According to r²SCAN, chalcopyrite copper gallium diselenide has an E_above_hull of 0.0 meV per atom, a cohesive energy (E_coh) of 3.52 eV per atom and a density ρ of 5.54 g/cc. In experiments on it, the cohesive energy is 3.456 eV per atom (heat of atomization) and the density is 5.56 g/cm³ (chalcopyrite).
At the r2SCAN+rVV10 level, the (10-10) surface of hexagonal Na3Bi in P63/mmc (ending in half a plane of Na over Na2Bi, from the bulk band edges) shows an E_vac − E_VBM of 2.89 eV.